Computed values

DD-RSH-CAM gives Mg on In's site in In2Te3 [I41md] (remark: further charges may be stable) a (-1/+1) CTL above the VBM of 0.33 eV and a (-1/+1) CTL below the CBM of 1.98 eV.
DD-RSH-CAM predicts that interstitial W in alpha-AlF3 [R-3c] (remark: further charges may be stable) has a (+1/+2) CTL above the VBM of 9.92 eV, a (+1/+2) CTL below the CBM of 5.71 eV, a (0/+1) CTL above the VBM of 11.21 eV, a (0/+1) CTL below the CBM of 4.43 eV, a (-2/0) CTL above the VBM of 12.72 eV and a (-2/0) CTL below the CBM of 2.92 eV.
r²SCAN gives a self-trapped electron in wurtzite-stannite Cu2HgGeS4 [Pmn21] (remark: no self-trapped carrier was found) a polaron stabilization energy of 0.00 eV.
r²SCAN+rVV10 with HSE06 band edges predicts that As substituting for Ge in GST-124 (GeSb2Te4) [R3m, rhombohedral] (in the growth that favours it most) (remark: further charges may be stable) has an energy of defect formation with the Fermi level at the gap centre of 0.61 eV.